DFT results

Calculations on a surface Ta atom (bonded to 5 N, and to I of the adsorbate; 0.6 Å below the adsorbate-free surface's top heavy atom; one of 2 alike) beside reacted HI (split into I (on Ta) and H (on Ta)) on distorted cubic TaN(100) without adsorbates (coverage 0.65 per nm²) with r2SCAN ΔSCF on r2SCAN+rVV10 geometries (remark: its lab check passed, but had no case like this; the thin slab distorts; the surface is metastable, as it has a lower form; the slab is probably too thin, so it may be 0.4 eV off; other products may be lower) yield a Ta 4f7/2 CLS relative to the substrate component of -0.21 eV, a Ta 4f7/2 core-level shift excluding final-state screening, relative to the same line of the substrate of -0.31 eV and a final-state relaxation term in BE(Ta 4f7/2) − BE(substrate Ta 4f7/2) of 0.10 eV.
With r2SCAN+rVV10, we obtain for a surface Mo atom (bonded to 10 Mo, and to N of the adsorbate; 0.2 Å above the adsorbate-free surface's top heavy atom; one of 3 alike) beside intact adsorbed W(NtBu)2(NMe2)2 on adsorbate-free Mo(110) (coverage 0.65 per nm²) (remark: partly dissociated, with a bond stretched by over 18%; at best metastable, as a reacted form is lower) a min. Mo-Mo bond distance of 2.63 Å, a largest bonded Mo–Mo distance of 3.22 Å and a Mo(surface)-N(adsorbate) bond distance of 2.17 Å.
With HSE06 ΔSCF on r2SCAN+rVV10 geometries, we obtain for a surface O atom (bonded to 2 Hf, and to Mg of the adsorbate; 0.7 Å below the adsorbate-free surface's top heavy atom; one of 2 alike) beside the adsorbed product of the step O-H* + MgCp2 → O-Mg(C5H5)* + CpH on OH-terminated m-HfO2(001) (7.6 bridging OH nm⁻²) (coverage 0.95 per nm²) (remark: its lab check passed, but had no case like this; the product may have lower forms) a binding energy E_b of the oxygen 1s level with respect to the vacuum level of the surface without adsorbates (calibrated to one measured line) of 534.77 eV and an O 1s CLS relative to the substrate component of -0.54 eV.
Calculations on Fe on Si's site near the interface of pseudomorphic Si0.75Ge0.25 on Si(001) (2.1 Å into the Si0.75Ge0.25 from interface 1, at a site bonded to 4 Si) with hybrid DFT (HSE06) (remark: one site in one model) yield a total spin magnetic moment (q = +1) of 3 Bohr magnetons, a Fe–Si bond length, the shortest bond of the Fe atom, in charge state +1 of 2.406 Å, a partial charge of the iron atom from intrinsic atomic orbitals, charge state +1 of 0.89 e and a maximum Hirshfeld spin moment on a single atom (Fe), charge state +1 of 3.28 Bohr magnetons.